First-principles data

| formula | space group | system | functional | remark | E_f [eV] |
|---|---|---|---|---|---|
| orthorhombic ReMo₃S₈ | Pmm2, no. 25 | neutral S vacancy (site 2 of 4), 24-atom host supercell, chemical potentials taken from the elemental phases | PET-OMat-S (machine-learned potential) | doubtful: it includes the strain energy of another functional's geometry | 1.16 |
| gamma-brass Cd₈Au₅ | - | neutral Cd vacancy (11-fold site), cadmium-rich, 26 atoms/cell | GGA-PBE | doubtful | 0.26 |
| calcite-type manganese carbonate | - | neutral Mn vacancy, 40-atom host supercell, chemical potentials taken from the elemental phases | GGA-PBE | - | 1.94 |
| orthorhombic indium arsenide | Imm2, no. 44 | neutral In vacancy, +2.25% biaxial (110) strain, 32-atom supercell, As-rich conditions | r²SCAN+rVV10 | doubtful | 3.23 |
| orthorhombic CdZnMg₅Se₇ | Imm2, no. 44 | neutral Mg vacancy (site 3 of 5), 28-atom host supercell, chemical potentials taken from the elemental phases | r²SCAN+rVV10 | doubtful: it includes the strain energy of another functional's geometry | 4.76 |
| monoclinic GaScN₂ | Cm, no. 8 | neutral H interstitial defect, 32-atom supercell at +1% equibiaxial strain parallel to (112̄0), pure elements as reservoirs | PW91 | doubtful: it includes the strain energy of another functional's geometry | 1.28 |
| LiAg2Cd | Fm-3m | neutral Ag-on-Cd antisite, 32-atom cell, from the pure elements | GGA-PBE | doubtful | 0.29 |
| orthorhombic MoW₃S₈ | Pmm2, no. 25 | neutral Mo-on-S antisite (site 3 of 4), 24-atom host supercell, chemical potentials taken from the elemental phases | rev-vdW-DF2 | - | 5.35 |
| 2H-tungsten diselenide | - | neutral W-on-Se antisite, tungsten-rich, 24 atoms/cell | r²SCAN+rVV10 | - | 5.36 |
| orthorhombic Al₃MgB₈ | Pmmm, no. 47 | neutral Al vacancy (site 1 of 2), 48-atom host supercell, chemical potentials taken from the elemental phases | PET-OMat-S (machine-learned potential) | - | 0.48 |
| orthorhombic AlIn₂P₂Sb | Imm2, no. 44 | neutral In vacancy (next to 4 P), 30-atom host supercell, chemical potentials taken from the elemental phases | GGA-PBEsol | - | 3.58 |
| trigonal Mo₂SSe₃ | P3m1, no. 156 | neutral Li interstitial defect, 24-atom host supercell, chemical potentials taken from the elemental phases | PBE+D3(BJ) | - | -0.72 |
| monoclinic Bi₂Sb₂S₃Se₃ | Cm, no. 8 | neutral Se vacancy (site 2 of 3), 30-atom host supercell, chemical potentials taken from the elemental phases | PBE+D3(BJ) | - | 1.81 |
| rhombohedral Ti₃Hf₂CN₄ | R3̄m, no. 166 | neutral Ti vacancy (site 2 of 2), 40-atom host supercell, chemical potentials taken from the elemental phases | optB88-vdW | doubtful: it includes the strain energy of another functional's geometry | 3.73 |
| cubic TaHgO₃ | Pm3̄m, no. 221 | neutral O vacancy, 40-atom host supercell, chemical potentials taken from the elemental phases | MACE-MPA-0 (machine-learned potential) | - | 3.70 |
| WMo7N8 | Cm | neutral Mo vacancy (site 5 of 5), 32-atom cell, from the pure elements | GGA-PBEsol | - | 1.25 |
| NaAlTe2 | Amm2 | neutral Al-on-Te antisite (4-fold site), 36-atom cell, from the pure elements | PET-OMat-S (machine-learned potential) | doubtful: it includes the strain energy of another functional's geometry | 2.16 |
| SrGa2Al2 | Imm2 | neutral Ga interstitial, 25-atom cell, from the pure elements | GGA-PBEsol | doubtful | 2.12 |
| monoclinic NiPtGeSi | Pm, no. 6 | neutral Ni-on-Ge antisite (8-fold site), 32-atom host supercell, chemical potentials taken from the elemental phases | GGA-PBE | - | 0.91 |
| tetragonal Al₅P₄As | I4̄, no. 82 | neutral Al-on-As antisite, 40-atom host supercell, chemical potentials taken from the elemental phases | MACE-MPA-0+D3(BJ) (machine-learned potential) | - | 2.98 |
| beta-AlGaO₃ | - | neutral O vacancy (next to 3 Al and 1 Ga), 30-atom host supercell, chemical potentials taken from the elemental phases | DFT-LDA | - | 5.96 |
| SnSi3 | P3m1 | neutral Sn vacancy, 36-atom cell, Si-rich | MACE-MPA-0 (machine-learned potential) | - | 2.13 |
| orthorhombic Al₄CuTi | Cmmm, no. 65 | neutral Al-on-Cu antisite, 24-atom host supercell, chemical potentials taken from the elemental phases | GGA-PBE | - | 0.71 |
| GaAl7N8 | Pm | neutral N vacancy (site 1 of 8), 32-atom cell, from the pure elements | GGA-PBE | doubtful: it includes the strain energy of another functional's geometry | 5.69 |
| monoclinic Ti₃WSi₃Ge | Pm, no. 6 | neutral Ti vacancy (next to 2 Ge, 4 Si and 6 Ti), 32-atom host supercell, chemical potentials taken from the elemental phases | r²SCAN | - | 2.73 |
| trigonal In₂LaN₃ | P3̄m1, no. 164 | neutral La vacancy, 24-atom host supercell, chemical potentials taken from the elemental phases | GGA-PBEsol | - | 6.63 |
| cubic PtLi | Pm3̄m, no. 221 | neutral Li vacancy, platinum-rich, 32 atoms/cell | GGA-PBE | - | 1.00 |
| rhombohedral TiZrMn₂O₆ | R3, no. 146 | neutral O self-interstitial, 40-atom host supercell, chemical potentials taken from the elemental phases | GGA-PBEsol | - | -0.32 |
| Ge3Si3N8 | P-6 | neutral Ge-on-Si antisite, 28-atom cell, from the pure elements | PET-OMat-S (machine-learned potential) | - | 2.50 |
| tetragonal InPd₅As | P4/mmm, no. 123 | neutral As self-interstitial, 28-atom host supercell, chemical potentials taken from the elemental phases | GGA-PBEsol | - | 1.86 |
| α-LiH₂N | I4̄, no. 82 | neutral Li vacancy (14-fold site), 32-atom host supercell, chemical potentials taken from the elemental phases | GGA-PBEsol | - | 3.43 |
| tetragonal hafnium germanate | I4₁/a, no. 88 | neutral Ge vacancy, 24-atom host supercell, chemical potentials taken from the elemental phases | PET-OMat-S (machine-learned potential) | - | 10.44 |